Calculated properties

PET-MAD-S 1.6 (machine-learned potential) gives MgBe2Se3 (Cc) an E_f of -1.07 eV atom⁻¹. r²SCAN+SOC predicts that CaMgAu2 (R-3m) (remark: doubtful: it includes the strain energy of another functional's geometry) has an E_f of -0.70 eV atom⁻¹. r²SCAN+SOC predicts that Cs2Hg3Ge2S8 (P-1) (remark: doubtful: it includes the strain energy of another functional's geometry) has an E_f of -0.70 eV atom⁻¹. vdW-DF-C09 gives ordered Mg0.25Hg0.25Zn0.5S (Cm) an E_f of -0.92 eV atom⁻¹. SevenNet-0 (machine-learned potential) predicts that MgCr5Se8 (F-43m) has an E_f of -0.64 eV atom⁻¹. HSE06 predicts that HfSnO4 (Pnc2) has an E_f of -2.71 eV atom⁻¹. N12 gives Ta2RuNi5 (Cmmm) an E_f of -0.33 eV atom⁻¹. PET-MAD-S 1.6 (machine-learned potential) gives Na2AgTl3S6 (C2/m) an E_f of -0.55 eV atom⁻¹. r²SCAN predicts that BaPbCa2SbBiS (I4mm) has an E_f of -1.20 eV atom⁻¹. rev-vdW-DF2 predicts that HfSeHBr (R3m) (remark: doubtful: it includes the strain energy of another functional's geometry) has an E_f of -1.26 eV atom⁻¹. rVV10 predicts that WReS2Te2 (Cm) has an E_f of -0.29 eV atom⁻¹. r²SCAN predicts that LaPtGe2 (Cmcm) has an E_f of -1.01 eV atom⁻¹.